Calculated properties

SrMg6Ni6 (space group Immm, No. 71) was studied in DFT-r2SCAN, where its hyperbolic bandwidth equals 0.00 eV and its mean ε2 over 800–2500 nm (interband only, no Drude term) equals 36.
Pd7Cu4Ag (space group C2/m, No. 12) was studied in DFT-r2SCAN, where its average Bader volume of Pd equals 15.5 Å^3, its average Bader volume of Cu equals 11.4 Å^3 and its average Bader volume of Ag equals 14.9 Å^3.